First-principles data

HSE06-D3(BJ)//r²SCAN+rVV10 gives the reaction Hf* + 4 F* + 3 HI(g) → Hf vacancy + HfFI3(g) + 3 HF(g) at a top Hf atom (originally bonded to 6 F) on non-crystalline HfF$_4$ (1.39 nm² cell) (remark: r2SCAN+rVV10 missed its lab check on which materials etch; one site of one small amorphous model) an overall reaction energy, normalised to the number of atoms removed of 3.37 eV.

HSE06-D3(BJ)//r²SCAN+rVV10 predicts that the reaction Al* + 3 F* + Hhfac(g) → AlF2(hfac)(g) + HF(g) at the added Al atom (originally bonded to 5 F) on α-AlF3(01-12) with one added AlF3 unit (1.92 nm² cell) (remark: r2SCAN+rVV10 missed its lab check on which materials etch) has an overall reaction energy, normalised to the number of atoms removed of 2.26 eV.

rev-vdW-DF2//r²SCAN+rVV10 predicts that the reaction Zr* + 4 F* + 3 Zn(C2H5)2(g) → ZrF(C2H5)3(g) + 3 ZnF(C2H5)(g) at the added Zr atom (originally bonded to 6 F) on β-ZrF$_4$(100) plus one ZrF$_4$ formula unit (1.54 nm² cell) (remark: r2SCAN+rVV10 missed its lab check on which materials etch) has an overall reaction energy, normalised to the number of atoms removed of 4.99 eV.

r²SCAN+rVV10 predicts that the reaction Hf* + 4 F* + 2 NH3(g) → HfF4(NH3)2(g) at the added Hf atom (originally bonded to 6 F) on HfF$_4$ (100) with one HfF$_4$ unit added (1.52 nm² cell) (remark: not checked against measurements) has an overall reaction energy, normalised to the number of atoms removed of 0.07 eV.

HSE06-D3(BJ)//r²SCAN+rVV10 gives the reaction Ga* + 3 F* + Hacac(g) → Ga vacancy + GaF2(acac)(g) + HF(g) at a top Ga atom (originally bonded to 5 F) on 5-fold site on the GaF$_3$(01$\bar{1}$2) surface (2.01 nm² cell) (remark: r2SCAN+rVV10 missed its lab check on which materials etch) an overall reaction energy, normalised to the number of atoms removed of 3.16 eV.

ωB97M-V//r²SCAN+rVV10 gives the reaction Al* + 3 F* + 2 SiH4(g) → Al vacancy + AlH2F(g) + 2 SiH3F(g) at a top Al atom (originally bonded to 3 O and 3 F) on surface-fluorinated α-Al$_2$O$_3$(0001), 15.3 F nm⁻² (1.37 nm² cell) (remark: r2SCAN+rVV10 missed its lab check on which materials etch) an overall reaction energy, normalised to the number of atoms removed of 5.72 eV.

ωB97M-V//r²SCAN+rVV10 gives the reaction Y* + 3 F* + Sn(acac)2(g) → Y vacancy + YF2(acac)(g) + SnF(acac)(g) at a top Y atom (originally bonded to 8 F) on YF3(010) (1.66 nm² cell) (remark: r2SCAN+rVV10 missed its lab check on which materials etch) an overall reaction energy, normalised to the number of atoms removed of 5.62 eV.

rev-vdW-DF2//r²SCAN+rVV10 gives the reaction La* + 3 F* + 3 Hacac(g) → La vacancy + La(acac)3(g) + 3 HF(g) at a top La atom (originally bonded to 9 F) on LaF$_3$(0001) (1.33 nm² cell) (remark: r2SCAN+rVV10 missed its lab check on which materials etch) an overall reaction energy, normalised to the number of atoms removed of 4.88 eV.